First-principles data

[r2SCAN+rVV10] α-cristobalite SiO2(101) surface with 4.9 single silanol groups per nm², band of the O-H stretch of weakly hydrogen-bonded OH bonded to Ru and Si (one mode per cell) at the reacting site after the step O-Ru(EtCp)* + N2H4 → O-Ru(NHNH2)* + EtCpH (earlier: Ru(EtCp)(dmpd) binds at O-H and loses dmpd as Hdmpd; dmpd = 2,4-dimethylpentadienyl), slab model with a cell area of 1.6 nm² (remark: such values missed their lab check in r2SCAN+rVV10; the product may have lower forms): harmonic wavenumber = 3584 cm-1, harmonic wavenumber with D in place of H = 2612 cm-1